Computed values

Q: What does PBEsol give for tetragonal Rb2AgHoF6 (space group P4/mcc)?
A: The largest spin moment on one atom is 3.814 μB and the energy relative to the I4/m order is 26.04 meV/atom.